Calculated properties

Q: What does a collision-limit estimate on PBE0-D3(BJ) give for the gas-phase reaction [Ag(OtBu)]2 → 2 Ag(OtBu) (remark: not checked against measurements)?
A: The log10 of an upper bound on the high-pressure rate constant in s⁻¹ at 200 °C is -0.2, the log10 of an upper bound on the high-pressure rate constant in s⁻¹ at 300 °C is 3.2 and the log10 of an upper bound on the high-pressure rate constant in s⁻¹ at 400 °C is 5.6.

Task: estimate the a collision-limit estimate on ωB97M(2)//PBE0-D3(BJ) result for the gas-phase reaction Y(thd)3 → Y(thd)2 + thd (thd: 2,2,6,6-tetramethyl-3,5-heptanedionato) (remark: not checked against measurements; the functionals disagree widely; the program warned about an electronic state).
Answer: log10 of an upper bound on the high-pressure rate constant in s⁻¹ at 200 °C -41.0, log10 of an upper bound on the high-pressure rate constant in s⁻¹ at 300 °C -30.1 and log10 of an upper bound on the high-pressure rate constant in s⁻¹ at 400 °C -22.5

Task: estimate the a collision-limit estimate on ωB97M(2)//PBE0-D3(BJ) result for the gas-phase reaction Zr(NMe2)2(OH)2 → Zr(NMe2)(OH)2 + NMe2 (remark: not checked against measurements).
Answer: log10 of an upper bound on the high-pressure rate constant in s⁻¹ at 200 °C -20.6, log10 of an upper bound on the high-pressure rate constant in s⁻¹ at 300 °C -13.8 and log10 of an upper bound on the high-pressure rate constant in s⁻¹ at 400 °C -9.0

Q: What does a collision-limit estimate on CCSD(T)//PBE0-D3(BJ) give for the gas-phase reaction Hf(OMe)4(PMe3) → Hf(OMe)4 + PMe3 (remark: not checked against measurements; at the collision or kT/h limit)?
A: The log10 of an upper bound on the high-pressure rate constant in s⁻¹ at 300 °C is 13.1.

Task: estimate the a collision-limit estimate on PBE0-D3(BJ) result for the gas-phase reaction SeH(SMe) → SeH + SMe (remark: not checked against measurements).
Answer: log10 of an upper bound on the high-pressure rate constant in s⁻¹ at 200 °C -8.8, log10 of an upper bound on the high-pressure rate constant in s⁻¹ at 300 °C -4.3 and log10 of an upper bound on the high-pressure rate constant in s⁻¹ at 400 °C -1.2

Q: What does a collision-limit estimate on ωB97M(2)//PBE0-D3(BJ) give for the gas-phase reaction AuMe(C2H4) → AuMe + C2H4 (remark: not checked against measurements)?
A: The log10 of an upper bound on the high-pressure rate constant in s⁻¹ at 200 °C is 3.5, the log10 of an upper bound on the high-pressure rate constant in s⁻¹ at 300 °C is 5.8 and the log10 of an upper bound on the high-pressure rate constant in s⁻¹ at 400 °C is 7.4.

Task: estimate the a collision-limit estimate on ωB97M(2)//PBE0-D3(BJ) result for the gas-phase reaction SnCl2(NH2)2 → SnCl2(NH2) + NH2 (remark: not checked against measurements).
Answer: log10 of an upper bound on the high-pressure rate constant in s⁻¹ at 200 °C -15.7, log10 of an upper bound on the high-pressure rate constant in s⁻¹ at 300 °C -9.8 and log10 of an upper bound on the high-pressure rate constant in s⁻¹ at 400 °C -5.7

Q: What does a collision-limit estimate on r²SCAN-D4//PBE0-D3(BJ) give for the gas-phase reaction LaCp3(AsH3) → LaCp3 + AsH3 (remark: not checked against measurements)?
A: The log10 of an upper bound on the high-pressure rate constant in s⁻¹ at 200 °C is 12.9.